Computed values

ordered Hg<sub>0.25</sub>Zn<sub>0.75</sub>Se (Amm2); DFT (LDA); volume: 23.0 Å³/atom
half-Heusler TaRhSn, biaxial ε<sub>∥</sub> = +1.5%, (001) plane; DFT-r2SCAN; computed band gap: 1.09 eV
V<sub>2</sub>AgPd<sub>5</sub> (I4/mmm); DFT-r2SCAN (remark: not the ground state); lowest optical phonon at the zone centre (negative if imaginary): 64.62 cm⁻¹
Y2PtCu (Amm2); BEEF-vdW; volume: 22.3 Å³/atom